Calculated properties

- La3In2Ga in P-3m1: r²SCAN+D3(BJ) heat of formation -0.63 eV per atom
- HfTi5W2Zn4 in I4/mmm: PET-OMat-S (machine-learned potential) heat of formation -0.16 eV per atom
- CaIr2C2 in Fddd: r2SCAN meta-GGA heat of formation 0.05 eV per atom
- K3Cl2Br in P-3m1: SevenNet-0+D3(BJ) (machine-learned potential) heat of formation -2.11 eV per atom